Calculated properties

LAK predicts that Cl_O in a stack of (001)-oriented m-HfO2 between (001)-oriented TaN electrodes (at interface 1, 2.2 Å away from the last atomic plane of the electrode, bonded to 2×Hf and 1×Ta, 7.5×10¹³ cm⁻²) (remark: one site in one model; only its sign was checked against measurements) has a shift of the electron barrier (positive if the effective work function rises) of -0.28 eV.
PBEsol predicts that O interstitial in an electrode/dielectric/electrode stack of amorphous ZrO2 between TiN(001) (3.2 angstrom beneath interface no. 1 within the electrode, 8.6×10¹³ per square centimetre) (remark: one site in one model; the oxide holds a little charge at the Fermi level; only its sign was checked against measurements) has a shift of the electron barrier (positive if the effective work function rises) of -0.02 eV.
HSE06 gives interstitial O in a stack of monoclinic HfO2(010) between Mo(110) electrodes with 5.6 more O per nm² (in monoclinic HfO2, 3.8 Å from the outermost electrode plane at interface 1, 9.4×10¹³ cm⁻²) (remark: one site in one model; the defect moves or rebonds away from this site; only its sign was checked against measurements) a shift of the electron barrier (positive if the effective work function rises) of 0.06 eV.
HSE06 gives interstitial O in a stack of amorphous HfO2 between TiN(111) electrodes with 5.2 more O per nm² (2.5 Å inside the electrode from interface 1, 8.6×10¹³ per cm²) (remark: one site in one model; only metastable here; includes a wider rearrangement of the stack; run without spin; only its sign was checked against measurements) a shift of the electron barrier (positive if the effective work function rises) of -0.02 eV.